Cu3Sn in P6_3/mmc, -1.5% [1-100] uniaxial strain; PBEsol; computed energy gap: 0.00 eV; vs observed: unstrained Cu3Sn (phase not stated): band gap 0 eV (a metal, no gap)
BiAsPI in P3m1, lattice fixed to that of BiSbPI; PBE+D3(BJ); computed energy gap: 0.00 eV
Li2TaNbO6 in R3; HSE06@PBE; computed energy gap: 5.46 eV
SnGeSi6 in P-42m, +0.75% uniaxial strain along [110]; GW (G0W0@PBE); computed energy gap: 0.55 eV